DFT results

| Crystal | Space group | System | Theory | Average volume per atom [Å³/atom] |
|---|---|---|---|---|
| Ge1 S1 Se1 | Cc | -1% uniaxial strain along [001] | PET-OMAD-S (machine-learned potential) | 25.0 |
| ordered Na0.5Li0.5H | P4/mmm | -1% biaxial strain in the (001) plane | DFT (PBEsol) | 10.9 |